Calculated properties

Formula & Symmetry & Method & Result \\
\hline
Al$_8$AsN$_7$ & F$\bar{4}$3m, no. 216 & PET-OMat-S (machine-learned potential) & G$_{Hill}$ 93.98 GPa; VRH Young's modulus 235.8 GPa; second-order elastic constant C$_{11}$ 238.0 GPa; second-order elastic constant C$_{12}$ 121.4 GPa; second-order elastic constant C$_{44}$ 129.5 GPa; highest zone-center phonon frequency of the computed cell 656.6 1/cm \\
In2Ga2AlP5 & R3m & PET-MAD-S 1.6 (machine-learned potential) & G$_{Hill}$ 39.31 GPa; VRH Young's modulus 99.82 GPa; second-order elastic constant C$_{11}$ 130.5 GPa; second-order elastic constant C$_{12}$ 45.49 GPa; second-order elastic constant C$_{13}$ 37.83 GPa; second-order elastic constant C$_{33}$ 147.3 GPa \\
Mg5Pt3 & Cmmm & PET-OMat-S (machine-learned potential) & G$_{Hill}$ 35.06 GPa; VRH Young's modulus 93.23 GPa; isotropic Poisson ratio (VRH) 0.330; polycrystalline longitudinal sound velocity 3.985 km/s; transverse acoustic velocity v$_T$ in polycrystalline form 2.009 km/s; Θ$_D$ (elastic) 261.4 K \\
CuHg2InSe4 & I-4 & GGA-PBEsol & G$_{Hill}$ 18.16 GPa; VRH Young's modulus 49.24 GPa; second-order elastic constant C$_{11}$ 70.95 GPa; second-order elastic constant C$_{12}$ 50.38 GPa; second-order elastic constant C$_{13}$ 49.97 GPa; second-order elastic constant C$_{33}$ 70.02 GPa \\
Sn$_2$Ge$_3$C & Cm, no. 8 & PET-OMAD-S (machine-learned potential) & G$_{Hill}$ 38.71 GPa; VRH Young's modulus 98.86 GPa; isotropic Poisson ratio (VRH) 0.277; empirical-model Hv 5.846 GPa; polycrystalline longitudinal sound velocity 4.600 km/s; transverse acoustic velocity v$_T$ in polycrystalline form 2.556 km/s \\
indium gallium antimonide (In$_2$Ga$_3$Sb$_5$) & R3m, no. 160 & PET-OMAD-S (machine-learned potential) & G$_{Hill}$ 22.53 GPa; VRH Young's modulus 57.86 GPa; second-order elastic constant C$_{11}$ 77.83 GPa; second-order elastic constant C$_{12}$ 28.45 GPa; second-order elastic constant C$_{13}$ 25.37 GPa; second-order elastic constant C$_{33}$ 88.05 GPa \\
Re$_2$CoZn intermetallic & P4mm, no. 99 & PET-OMat-S (machine-learned potential) & G$_{Hill}$ 78.36 GPa; VRH Young's modulus 209.4 GPa; second-order elastic constant C$_{11}$ 270.4 GPa; second-order elastic constant C$_{12}$ 176.7 GPa; second-order elastic constant C$_{13}$ 194.4 GPa; second-order elastic constant C$_{33}$ 243.8 GPa \\
Hg$_3$ZnS$_3$Te & Pm, no. 6 & SevenNet-0 (machine-learned potential) & G$_{Hill}$ 12.45 GPa; VRH Young's modulus 34.20 GPa; isotropic Poisson ratio (VRH) 0.374; polycrystalline longitudinal sound velocity 3.043 km/s; transverse acoustic velocity v$_T$ in polycrystalline form 1.365 km/s; Θ$_D$ (elastic) 151.5 K \\
CdAu2Sn & Fm-3m & PET-OMat-S (machine-learned potential) & G$_{Hill}$ 1.31 GPa; VRH Young's modulus 3.92 GPa; second-order elastic constant C$_{11}$ 68.92 GPa; second-order elastic constant C$_{12}$ 68.56 GPa; second-order elastic constant C$_{44}$ 3.57 GPa; isotropic Poisson ratio (VRH) 0.490 \\
Cd$_2$Si$_2$Bi$_3$Sb & C2, no. 5 & GGA-PBEsol & G$_{Hill}$ 17.77 GPa; VRH Young's modulus 46.36 GPa; isotropic Poisson ratio (VRH) 0.305; polycrystalline longitudinal sound velocity 3.081 km/s; transverse acoustic velocity v$_T$ in polycrystalline form 1.633 km/s; Θ$_D$ (elastic) 171.0 K \\
palladium oxide (PdO$_2$) & P6$_3$mc, no. 186 & PET-OMat-S+D3(BJ) (machine-learned potential) & G$_{Hill}$ 41.11 GPa; VRH Young's modulus 103.7 GPa; second-order elastic constant C$_{11}$ 286.8 GPa; second-order elastic constant C$_{12}$ 82.12 GPa; second-order elastic constant C$_{13}$ 26.32 GPa; second-order elastic constant C$_{33}$ 48.05 GPa \\
vanadium molybdenum aluminum carbide (V$_3$Mo$_3$Al$_2$C$_4$) & P3m1, no. 156 & PET-MAD-S 1.6 (machine-learned potential) & G$_{Hill}$ 139.2 GPa; VRH Young's modulus 337.8 GPa; second-order elastic constant C$_{11}$ 372.0 GPa; second-order elastic constant C$_{12}$ 99.34 GPa; second-order elastic constant C$_{13}$ 107.7 GPa; second-order elastic constant C$_{33}$ 392.2 GPa \\